Calculated properties

hexagonal hafnium zirconium nitride (HfZrN2) (P-6m2, no. 187) ((10-10) in-plane biaxial strain of +0.75%) was studied in DFT-LDA (remark: doubtful), where its Fermi-surface average of vF equals 4.751 10⁵ m/s.

rhombohedral FeCdOS (R3m, no. 160) (under uniaxial strain of -1.5% in the [0001] direction) was studied in GGA-PBEsol, where its Fermi-surface average of vF equals 1.796 10⁵ m/s, its degree of spin polarisation around EF equals -57.08 %, its maximum local spin moment equals 3.292 μB, its strain energy Es equals 0.550 meV/atom and its applied uniaxial stress (σ > 0 for tension) equals -1.029 GPa.

Within r²SCAN, trigonal RuAgCu intermetallic (P3m1, no. 156) (remark: doubtful) is found to have a Fermi-surface average of vF of 3.969 10⁵ m/s.

Within GGA-PBE, orthorhombic NbTaAsP (Imm2, no. 44) ((100) in-plane biaxial strain of +1%) is found to have a Fermi-surface average of vF of 3.549 10⁵ m/s, a strain energy Es of 2.907 meV/atom and an average in-plane stress (tensile positive) of 2.925 GPa.

orthorhombic tantalum titanium silicide (TaTiSi2) (Cmmm, no. 65) (same cell size and shape as ZrTiSi2) was studied in LAK (remark: doubtful), where its Fermi-surface average of vF equals 4.350 10⁵ m/s.

Within DFT-LDA, monoclinic Se (selenium) (C2/m, no. 12) (P = 4.5 GPa) is found to have a Fermi-surface average of vF of 6.076 10⁵ m/s.

Within GGA-PBE, cubic CoFe intermetallic (Pm-3m, no. 221) (remark: doubtful) is found to have a Fermi-surface average of vF of 3.603 10⁵ m/s.

Within r²SCAN, cubic NiSc intermetallic (Pm-3m, no. 221) ((001) in-plane biaxial strain of +1.5%) is found to have a Fermi-surface average of vF of 6.364 10⁵ m/s, a strain energy Es of 3.679 meV/atom and an average in-plane stress (tensile positive) of 2.432 GPa.

Within GGA-PBEsol, hexagonal AlIn intermetallic (P-6m2, no. 187) (remark: doubtful) is found to have a Fermi-surface average of vF of 15.73 10⁵ m/s.

InGaNSb (R3m) (+1% biaxial strain in the (0001) plane) was studied in GGA-PBE (remark: doubtful), where its Fermi-surface average of vF equals 4.523 10⁵ m/s and its strain energy Es equals 1.437 meV/atom.

hexagonal close-packed rhenium ((0001) in-plane biaxial strain of +1.5%) was studied in DFT-LDA (remark: doubtful), where its Fermi-surface average of vF equals 4.806 10⁵ m/s.

rhombohedral Cd2SSe (R-3m, no. 166) was studied in DFT-LDA, where its Fermi-surface average of vF equals 3.907 10⁵ m/s.

Within SCAN, tetragonal tantalum vanadium nitride (TaVN2) (P4/mmm, no. 123) (same cell size and shape as TaNbN2) is found to have a Fermi-surface average of vF of 4.601 10⁵ m/s.

trigonal PtTe2 (platinum ditelluride) (P-3m1, no. 164) (+2% (10-10) biaxial strain, out-of-plane dimension fixed) was studied in PBE+D3(BJ) (remark: doubtful), where its Fermi-surface average of vF equals 5.255 10⁵ m/s.

trigonal MnGeN2 (manganese germanium nitride) (P3m1, no. 156) ((0001) in-plane biaxial strain of +1%) was studied in GGA-PBE (remark: not the ground state), where its Fermi-surface average of vF equals 2.540 10⁵ m/s, its maximum local spin moment equals 2.684 μB and its average in-plane stress (tensile positive) equals 0.248 GPa. Experiment gives unstrained MnGeN2 (Pna21) an ordered moment of 3.5 μB (for Mn, 298 K).

Within GGA-PBEsol, hcp silver (relaxed from hcp) (remark: doubtful) is found to have a Fermi-surface average of vF of 12.67 10⁵ m/s.